Simulation summary

Formula, Space group, System, Theory, Result
Mn2Fe4SiGe, P4/mmm, 1 + 1 superlattice, r2SCAN, density of states within about 0.4 eV of the Fermi level 0.504 states/eV per atom; spin polarisation near the Fermi level -23.71 %; largest spin moment on one atom 2.769 μB
V4InGaC2, "P-6m2, No. 187", 3/3 superlattice, SCAN+rVV10, density of states within about 0.4 eV of the Fermi level 0.609 states/eV per atom
La2PdPtGe4, "C2/m, No. 12", 2/2 superlattice, PBEsol, density of states within about 0.4 eV of the Fermi level 0.389 states/eV per atom
FeNi2, P-3m1, -, PBEsol+SOC, "density of states within about 0.4 eV of the Fermi level 1.127 states/eV per atom; largest spin moment on one atom 2.434 μB; largest orbital moment on one atom, in size 0.064 μB"
BaSrCaMg, "P4mm, No. 99", 1/1 superlattice, PBEsol, density of states within about 0.4 eV of the Fermi level 1.174 states/eV per atom; highest zone-centre vibration of the computed cell 164.4 cm⁻¹
FeCoRuGe, "F-43m, No. 216", 1/1 superlattice, r2SCAN, density of states within about 0.4 eV of the Fermi level 0.274 states/eV per atom; spin polarisation near the Fermi level 48.70 %; shear modulus (Hill average) 83.86 GPa; Young's modulus (Hill average) 223.6 GPa; largest spin moment on one atom 3.157 μB; Poisson's ratio (Hill average) 0.333
Rh3Fe, "P6_3/mmc, No. 194", -, r2SCAN, density of states within about 0.4 eV of the Fermi level 1.079 states/eV per atom; spin polarisation near the Fermi level 5.54 %; largest spin moment on one atom 3.352 μB
Mn2CoRhZn4, P4/mmm, 2 + 2 superlattice, HSEsol, density of states within about 0.4 eV of the Fermi level 0.285 states/eV per atom; spin polarisation near the Fermi level -30.55 %; largest spin moment on one atom 4.217 μB
Sr2Ag2Pd2ZnGe3, "P2, No. 3", 2/2 superlattice, PBEsol, density of states within about 0.4 eV of the Fermi level 0.456 states/eV per atom
TiCu3, Pmmn, -, AM05, density of states within about 0.4 eV of the Fermi level 0.601 states/eV per atom
HfVS4, "P-3m1, No. 164", -, r²SCAN+rVV10, density of states within about 0.4 eV of the Fermi level 0.394 states/eV per atom; spin polarisation near the Fermi level 85.79 %; largest spin moment on one atom 1.327 μB
ordered ZrSi0.5Ge0.5, "Pmc2_1, No. 26", 1/1 superlattice, r2SCAN, density of states within about 0.4 eV of the Fermi level 0.284 states/eV per atom
AlB2-type HfB2, -, -, TM, density of states within about 0.4 eV of the Fermi level 0.096 states/eV per atom
PdTeSe, "P3m1, No. 156", 3/3 superlattice, r²SCAN+D3(BJ), density of states within about 0.4 eV of the Fermi level 0.455 states/eV per atom
RuO2, "Pa-3, No. 205", -, r2SCAN, density of states within about 0.4 eV of the Fermi level 0.508 states/eV per atom
CoSn2, I4/mcm, -, LDA, density of states within about 0.4 eV of the Fermi level 0.568 states/eV per atom
NaPoS2, I41/amd, -, PBEsol, density of states within about 0.4 eV of the Fermi level 0.217 states/eV per atom
WMoRuRh, "P4mm, No. 99", 1/1 superlattice, TM, density of states within about 0.4 eV of the Fermi level 0.763 states/eV per atom
AgRuRh2Co2, "Pmm2, No. 25", 1/1 superlattice, TM, density of states within about 0.4 eV of the Fermi level 1.228 states/eV per atom; spin polarisation near the Fermi level -25.69 %; largest spin moment on one atom 1.911 μB
ordered InAs0.5P0.5, "P4/mmm, No. 123", 1/1 superlattice, rSCAN, density of states within about 0.4 eV of the Fermi level 0.486 states/eV per atom
MoAsP, "Pmc2_1, No. 26", 1/1 superlattice, r²SCAN+D3(BJ), density of states within about 0.4 eV of the Fermi level 0.195 states/eV per atom
ordered Mo0.25W0.75, "Immm, No. 71", -, r²SCAN+rVV10+SOC, density of states within about 0.4 eV of the Fermi level 0.446 states/eV per atom
Hf2CTe, R3m, -, r2SCAN, density of states within about 0.4 eV of the Fermi level 0.169 states/eV per atom
Mg2RuCu, "P4/mmm, No. 123", -, HSE06, density of states within about 0.4 eV of the Fermi level 0.330 states/eV per atom
Sr2AlInSn3, C2/m, 2 + 2 superlattice, r2SCAN, density of states within about 0.4 eV of the Fermi level 0.371 states/eV per atom
Co3Cu, "Imm2, No. 44", -, r²SCAN-L, density of states within about 0.4 eV of the Fermi level 0.939 states/eV per atom; spin polarisation near the Fermi level -67.73 %; largest spin moment on one atom 1.657 μB
Ta4WRu, "P4/mmm, No. 123", -, OFR2, density of states within about 0.4 eV of the Fermi level 0.560 states/eV per atom
Ti2MgZnGa2, P-3m1, 2 + 2 superlattice, PBEsol, density of states within about 0.4 eV of the Fermi level 0.581 states/eV per atom; shear modulus (Hill average) 72.61 GPa; Young's modulus (Hill average) 177.2 GPa; Poisson's ratio (Hill average) 0.220; longitudinal speed of sound in a polycrystal 5.947 km/s; transverse speed of sound in a polycrystal 3.564 km/s
Sc2HfIn, "P4/mmm, No. 123", -, r2SCAN, density of states within about 0.4 eV of the Fermi level 0.909 states/eV per atom
LuCuSi, "P6_3/mmc, No. 194", -, WC, density of states within about 0.4 eV of the Fermi level 0.402 states/eV per atom
ScAgCuIn, "F-43m, No. 216", -, WC, density of states within about 0.4 eV of the Fermi level 0.393 states/eV per atom
MgFePt2, "Pmmm, No. 47", -, OFR2, density of states within about 0.4 eV of the Fermi level 0.518 states/eV per atom; spin polarisation near the Fermi level -50.43 %; largest spin moment on one atom 3.158 μB